Task: estimate the r2SCAN result for an O atom (bonded to 3 In and 1 Zn; 2.80 Å from the defect) at interstitial H (charge -1; as H on metal; nearest metals In at 1.8 Å, Zn at 2.0 Å, Zn at 2.5 Å, Ga at 3.2 Å and Zn at 3.2 Å) in a-InGaZnO₄ obtained at a quenching rate of 270 K ps⁻¹ (remark: not checked against measurements; a learned potential made the glass; usually not the lowest form at this charge; includes a lasting rearrangement of the glass; without the cell's charged background, about 0.2 eV higher per unit of positive charge; with the core hole its sign may differ).
Answer: initial-state O 1s binding-energy shift (relative to its element's mean in the defect-free film) -0.30 eV and initial-state O 1s binding-energy shift (relative to the same atom without the defect) -0.02 eV